| compound | case | theory | remark | lowest removal energy found among the sites, with any ligands supplied by the surface [eV] |
|---|---|---|---|---|
| F-for-OH exchanged GaN(10-10) at 4.1 per nm², with one OH on each top Ga and one H on each top N before the exchange | removal of one surface atom as GaF3(g), lateral cell area of 0.99 nm² | rev-vdW-DF2//r²SCAN+rVV10 | not checked against measurements; an upper bound | 6.29 |
| initially bare bixbyite Y2O3(111), after replacing 3.1 O per nm² by 2 Br each | removal of one surface atom as YBr3(g), 1.94 nm² cell | rev-vdW-DF2//r²SCAN+rVV10 | not checked against measurements; a rebuilt layer, which a real surface needn't reach; an upper bound | 6.81 |